Crystal	System	Theory	Remark	Result
the gas-phase reaction cod → cyclo[CH2CHCHCH2CHCHCHCH] + H2	cod: 1,5-cyclooctadiene	r2SCAN-D4//PBE0-D3(BJ)	not checked against measurements	enthalpy change for the reaction at 298 K 106.9 kJ mol⁻¹
the gas-phase reaction Cl2 → 2 Cl	-	ωB97M(2)//PBE0-D3(BJ)	not checked against measurements	enthalpy change for the reaction at 298 K 233.9 kJ mol⁻¹
silylation channel of the gas-phase Al(C2H5)3 + Si2H6 reaction leading to Al(C2H5)2(SiH3) + SiH3CH2CH3	-	PBE0-D3(BJ)//ωB97X-D3(BJ)	not checked against measurements	molar reaction enthalpy Δ_rH at T = 298 K -9.5 kJ mol⁻¹
gas-phase reaction Cu(acac)2 + NH3 → Cu(NH2)(acac) + Hacac	acac: acetylacetonato	ωB97M(2)//PBE0-D3(BJ)	not checked against measurements	ΔH(298 K) of reaction 102.1 kJ mol⁻¹